Simulation summary

AlCu2GaS2Se2 (space group C2)
functional: r²SCAN
r2SCAN-calculated ε_inf: 7.32

BeCd4Te5 (space group I-4)
functional: r²SCAN+rVV10
computed direct band gap: 1.59 eV

Pd2Ag (space group I4/mmm), (103) surface
functional: RPA, on RPBE's structures
RPA adsorption energy of H: -0.52 eV
CO adsorption energy (RPA): -1.46 eV
ΔE_H* − ΔE_CO* at the RPA level: 0.94 eV

Ba3MgTl (space group Pmc2_1), (011) slab
functional: r²SCAN+rVV10
surface energy per unit area: 0.50 J/m^2

Mg2O3Zn (space group I4/mmm)
functional: r²SCAN
electron density-of-states effective mass: 0.32 m0
m*_DOS,h: 4.20 m0
closest approach in energy of the next band to the lowest conduction band in the vicinity of the CBM: 4.48 eV
effective electron mass m_n* in the direction of lowest mass: 0.32 m0
electron effective mass in the heaviest direction: 0.34 m0
splitting between the spin-up and spin-down conduction band minima: 0.00 eV

SrPdGa3 (space group Cmcm), (110) surface
functional: GGA-PBEsol
work function φ: 3.89 eV

Hg2LaRh (space group Cmcm)
functional: r²SCAN
total magnetic moment per atom: 0.00 μB/atom

BaV4O8 (space group C2/m)
functional: HSE06
cell volume per atom: 14.5 A^3/atom